DFT results

1. Co5Pt4Ni4 in I4/m, (100) surface, 9.2 Å film: PBEsol density of electronic states g(E) within roughly 0.2 eV on either side of the Fermi level 1.210 states/eV per atom, spin polarization near the Fermi level -71.16 %, maximum site-projected spin moment 2.004 μ_B
2. Fe₃Ir in Pmmn, #59, (100) facet, 6.0 Å thick: MS-PBEl (remark: doubtful) density of electronic states g(E) within roughly 0.2 eV on either side of the Fermi level 1.332 states/eV per atom
3. In4GeS3 in I4/mmm, (100) surface, 5.6 Å film: r2SCAN (remark: doubtful) density of electronic states g(E) within roughly 0.2 eV on either side of the Fermi level 0.241 states/eV per atom
4. Nb₅GaSn₂ in C2/c, #15, (010) facet, 10.6 Å thick: HSE06 density of electronic states g(E) within roughly 0.2 eV on either side of the Fermi level 0.663 states/eV per atom